Computed values

Q: What does HSE06 give for a sheet of Fe2PCl?
A: The maximum local spin moment is 2.961 μB.

Q: What does HSE06 give for a 2D slab of InCr3O4Cl4?
A: The maximum local spin moment is 2.919 μB.

Q: What does PBE+U give for HfNbTi2O8 [Cmm2]?
A: The maximum local spin moment is 0.599 μB.

Task: estimate the LDA result for barium iron niobate (Ba2FeNbO6) [Fm-3m].
Answer: maximum local spin moment 3.717 μB